First-principles data

compound, symmetry, case, theory, remark, result
BaMg2SeS2, "Immm, No. 71", "uniaxial ε_[001] = +3%, ε_⊥ = 0", DFT-PBEsol, -, total energy per atom referenced to zero strain 6.277 meV atom⁻¹; σ_uniaxial (tensile > 0) 2.737 GPa
wurtzite ZnTe, P63mc, "+2.4% biaxial strain in the (10-10) plane, other dimensions held", DFT-PBEsol, -, total energy per atom referenced to zero strain 11.25 meV atom⁻¹; average in-plane stress (tensile positive) 2.548 GPa
Sr3PbO4, "Amm2, No. 38", (100) plane strained biaxially by +4.5%, PET-OMat-S (machine-learned potential), -, total energy per atom referenced to zero strain 27.19 meV atom⁻¹; average in-plane stress (tensile positive) 4.581 GPa
BiSbTe5, Cm, -3% uniaxial strain along [010], rVV10, -, total energy per atom referenced to zero strain 4.165 meV atom⁻¹; σ_uniaxial (tensile > 0) -1.218 GPa
C, "R-3m, No. 166", under uniaxial strain of +3.6% in the [0001] direction, GFN1-xTB (tight binding), -, total energy per atom referenced to zero strain 0.803 meV atom⁻¹; σ_uniaxial (tensile > 0) 0.762 GPa
WAl5, R32, "+3.6% uniaxial strain along [1-100], other dimensions held", EAM (force field), doubtful: it relaxed to a cell whose proportions differ from the given one's by over 8%, total energy per atom referenced to zero strain 5.624 meV atom⁻¹; σ_uniaxial (tensile > 0) 2.389 GPa
paraelectric BaAl2O4, -, shear strain of +3.6% between the [1-100] and [0001] directions, DFT-PBEsol, -, total energy per atom referenced to zero strain 0.634 meV atom⁻¹; τ 0.588 GPa
InGa6P7, "R3m, No. 160", (0001) plane strained biaxially by -2%, MACE-MPA-0 (machine-learned potential), -, total energy per atom referenced to zero strain 8.753 meV atom⁻¹; average in-plane stress (tensile positive) -3.293 GPa
Ca2In3GaTe8, "Pm, No. 6", "(010) in-plane biaxial strain of +3.6%, no out-of-plane cell relaxation", BLYP, -, total energy per atom referenced to zero strain 11.34 meV atom⁻¹; average in-plane stress (tensile positive) 1.205 GPa
4H-ZnS, -, under uniaxial strain of +1.6% in the [0001] direction, Stillinger-Weber (force field), -, total energy per atom referenced to zero strain 0.989 meV atom⁻¹; σ_uniaxial (tensile > 0) 1.003 GPa
BaAu2SiTe3Se, P1, -1.6% uniaxial strain along [100], DFT-PBEsol, -, total energy per atom referenced to zero strain 0.601 meV atom⁻¹; σ_uniaxial (tensile > 0) -0.381 GPa
GeSi7, "P-43m, No. 215", under uniaxial strain of -1.2% in the [111] direction, DFT-r2SCAN, -, total energy per atom referenced to zero strain 1.781 meV atom⁻¹; σ_uniaxial (tensile > 0) -2.292 GPa
Rb2SeCl4IBr, "I4mm, No. 107", "(110) in-plane biaxial strain of +2.4%, no out-of-plane cell relaxation", PBEsol+D3(BJ), -, total energy per atom referenced to zero strain 2.640 meV atom⁻¹; average in-plane stress (tensile positive) 0.901 GPa
Cu3Ti-type Cu3Sn, -, (010) plane strained biaxially by -1.2%, MACE-MPA-0 (machine-learned potential), -, total energy per atom referenced to zero strain 1.936 meV atom⁻¹; average in-plane stress (tensile positive) -1.788 GPa
BeHg4Se5, I-4, -2% biaxial strain in the (001) plane, PET-OMAD-S (machine-learned potential), -, total energy per atom referenced to zero strain 3.171 meV atom⁻¹; average in-plane stress (tensile positive) -1.006 GPa
RbAlPH, "P6_3mc, No. 186", (0001) plane strained biaxially by -1.5%, DFT-PBEsol, -, total energy per atom referenced to zero strain 3.316 meV atom⁻¹; average in-plane stress (tensile positive) -1.688 GPa
hexagonal Co3N, -, (11-20) plane strained biaxially by -1.5%, PET-OMat-S (machine-learned potential), -, total energy per atom referenced to zero strain 4.328 meV atom⁻¹; average in-plane stress (tensile positive) -4.918 GPa
BeS, "P4_2/mnm, No. 136", under uniaxial strain of +0.5% in the [001] direction, DFT (LDA), -, total energy per atom referenced to zero strain 0.187 meV atom⁻¹; σ_uniaxial (tensile > 0) 0.850 GPa
InGaZnO4, R3m, +1.5% uniaxial strain along [1-100], DFT (LDA), -, total energy per atom referenced to zero strain 1.253 meV atom⁻¹; σ_uniaxial (tensile > 0) 2.338 GPa
Ge3Si2C, "P3m1, No. 156", (10-10) plane strained biaxially by +0.5%, HISS, -, total energy per atom referenced to zero strain 0.699 meV atom⁻¹; average in-plane stress (tensile positive) 1.244 GPa
cubic Na3Sb, -, (001) plane strained biaxially by +0.75%, DFT (LDA), -, total energy per atom referenced to zero strain 0.058 meV atom⁻¹; average in-plane stress (tensile positive) 0.144 GPa
Sc2InAlN4, "C2/m, No. 12", under uniaxial strain of -2.4% in the [100] direction, DFT-PBEsol, -, total energy per atom referenced to zero strain 7.311 meV atom⁻¹; σ_uniaxial (tensile > 0) -8.815 GPa
Ag2ZnSiO4, Pc, "+1% uniaxial strain along [001], other dimensions held", DFT-PBEsol, -, total energy per atom referenced to zero strain 0.569 meV atom⁻¹; σ_uniaxial (tensile > 0) 1.435 GPa
rutile SnO2, P42/mnm, +2.4% shear strain between [001] and [110], r²SCAN+D3(BJ), -, total energy per atom referenced to zero strain 2.173 meV atom⁻¹; τ 2.418 GPa